Formula  System  Theory  Remark  Result
amorphous SiO2 with 4.1 OH per nm²  reaction O-H* + MoCl5 → O-MoCl4* + HCl, 1.45 nm² cell  r2SCAN+rVV10  one patch of a glass that a learned potential made; the slab has a lower form  H-Cl distance at the transition state (a bond that the reaction forms) 1.31 Å; Mo-O distance at the transition state (a bond that the reaction forms) 1.96 Å; O-H distance at the transition state (a bond that the reaction breaks) 1.83 Å; Mo-Cl distance at the transition state (a bond that the reaction breaks) 3.37 Å; lower bound on the transition state's imaginary frequency 44 cm-1; zero-point correction to the transition-state energy (relative to the separated reactants) -0.08 eV
Si(100)-(2×1), with one H on each dimer atom, carrying the product of Si-H* + MoCl5 → Si-MoCl4* + HCl  reaction MoCl4* + H2 → MoHCl3* + HCl, 1.18 nm² periodic slab model  r2SCAN+rVV10  -  H-Cl distance at the transition state (a bond that the reaction forms) 1.46 Å; Mo-H distance at the transition state (a bond that the reaction forms) 1.74 Å; H-H distance at the transition state (a bond that the reaction breaks) 1.10 Å; Mo-Cl distance at the transition state (a bond that the reaction breaks) 2.85 Å; lower bound on the transition state's imaginary frequency 96 cm-1; zero-point correction to the transition-state energy (relative to the separated reactants) 0.09 eV